Formula & Space group & Theory & Hole eff. mass (a direction) [m0] & Hole effective mass along the c axis [m0] \\
\hline
BaLa2Ti3O10 & Cmcm & r2SCAN & 1.2 & 4.9 \\